DFT (LDA) gives SnSiGe2 [P3m1] a density of states within about 0.4 eV of the Fermi level of 0.073 states/eV per atom. rSCAN gives Si3C2Ge [P21] a density of states within about 0.4 eV of the Fermi level of 0.100 states/eV per atom. DFT (PBEsol) predicts that Mn2CoPd(110) [P4/mmm] (4.1 Å slab) has a mean distance to the nearest neighbour of 2.436 Å, a distance between the film's outermost nuclei of 2.089 Å and a shortest distance between two atoms of 2.382 Å. DFT (PBE) gives Rb2Cs2Se3S3(010) [Cm] (15.9 Å slab) an electron affinity of 3.38 eV.